{"formula": "Pd8In2Se", "sg": "Immm", "xc": "r²SCAN", "number of electrons in occupied 4p states per Se atom": 4.2, "occupied Se 4p band centre relative to EF [eV]": -5.52}
{"formula": "ErBe₁₃", "sg": "Fm-3c, cubic", "xc": "r²SCAN", "number of electrons in occupied 5d states per Er atom": 2.0, "occupied Er 5d band centre relative to EF [eV]": -2.57}
{"formula": "Fe₄Pt₁₅Cu", "sg": "P4/mmm, tetragonal", "xc": "r²SCAN", "number of electrons in occupied 3d states per Fe atom": 6.3, "occupied Fe 3d band centre relative to EF [eV]": -4.19, "number of electrons in occupied 5d states per Pt atom": 9.0, "occupied Pt 5d band centre relative to EF [eV]": -3.63, "number of electrons in occupied 3d states per Cu atom": 9.7, "occupied Cu 3d band centre relative to EF [eV]": -2.25}
{"formula": "Y₂Mn₁₂GaGe₁₁", "sg": "P6mm, hexagonal", "xc": "r²SCAN", "number of electrons in occupied 4d states per Y atom": 2.4, "occupied Y 4d band centre relative to EF [eV]": -2.94, "number of electrons in occupied 3d states per Mn atom": 5.9, "occupied Mn 3d band centre relative to EF [eV]": -2.06, "number of electrons in occupied 4s states per Ga atom": 1.2, "occupied Ga 4s band centre relative to EF [eV]": -6.18}